Computed values

Calculations on Y4Pt3Pd (P4/mmm) with PBEsol+SOC yield a near-Fermi-level density of states (DOS, window half-width ≈ 0.2 eV) of 0.570 states/eV per atom. With mBEEF, we obtain for rhombohedral GeSn9 (R3m) (under biaxial strain of +3% in the (0001) plane, other dimensions fixed) a near-Fermi-level density of states (DOS, window half-width ≈ 0.2 eV) of 0.081 states/eV per atom. Calculations on rhombohedral BaIrF6 (barium iridium fluoride) (R-3m) (under biaxial strain of +1.5% in the (11-20) plane) with v2-sregTM yield a near-Fermi-level density of states (DOS, window half-width ≈ 0.2 eV) of 0.749 states/eV per atom, a spin polarization around the Fermi energy of -99.39 % and a highest spin magnetic moment among all atomic sites of 0.712 μB. Calculations on cubic Ru-Cu-Al compound RuCuAl2 (Fm-3m) with SCAN yield a near-Fermi-level density of states (DOS, window half-width ≈ 0.2 eV) of 0.363 states/eV per atom and a mean magnitude of the group velocity on the Fermi surface of 7.594 10⁵ m/s. With HSE, we obtain for tetragonal Zr-Co compound Zr5Co (P4/mmm) (under +4.5% shear between [100] and [001]) a near-Fermi-level density of states (DOS, window half-width ≈ 0.2 eV) of 0.782 states/eV per atom, a strain energy E_s of 6.589 meV/atom and a shear component of the stress tensor of 2.332 GPa. With vdW-DF2, we obtain for tetragonal Ca-Mg-Ag compound CaMg2Ag4 (I4/mmm) (remark: doubtful) a near-Fermi-level density of states (DOS, window half-width ≈ 0.2 eV) of 0.370 states/eV per atom. Calculations on rhombohedral Mg-Pb compound Mg2Pb3 (R-3m) with DFT-LDA (remark: doubtful) yield a near-Fermi-level density of states (DOS, window half-width ≈ 0.2 eV) of 0.482 states/eV per atom. With HSE, we obtain for tetragonal Ba-Mg-Ag-In compound BaMgAg2In (I-4m2) a near-Fermi-level density of states (DOS, window half-width ≈ 0.2 eV) of 0.467 states/eV per atom. With GGA-PBEsol, we obtain for rhombohedral TiAlO3 (titanium aluminum oxide) (R-3) (under biaxial strain of +0.5% in the (0001) plane) a near-Fermi-level density of states (DOS, window half-width ≈ 0.2 eV) of 0.394 states/eV per atom, a spin polarization around the Fermi energy of 98.03 %, a highest spin magnetic moment among all atomic sites of 0.699 μB, a strain energy E_s of 0.654 meV/atom and an average in-plane normal stress (+ tensile, − compressive) of 2.119 GPa. With HSE, we obtain for hexagonal Au-Ag compound Au3Ag (P-6m2) a near-Fermi-level density of states (DOS, window half-width ≈ 0.2 eV) of 0.257 states/eV per atom and a mean magnitude of the group velocity on the Fermi surface of 13.84 10⁵ m/s. With HISS, we obtain for cubic Mo-Zn compound MoZn4 (Im-3m) a near-Fermi-level density of states (DOS, window half-width ≈ 0.2 eV) of 0.256 states/eV per atom, a spin polarization around the Fermi energy of -93.63 % and a highest spin magnetic moment among all atomic sites of 2.791 μB. Calculations on cubic Ir-Mg-Ga compound Ir2MgGa (Fm-3m) with WC yield a near-Fermi-level density of states (DOS, window half-width ≈ 0.2 eV) of 0.285 states/eV per atom and a mean magnitude of the group velocity on the Fermi surface of 8.982 10⁵ m/s.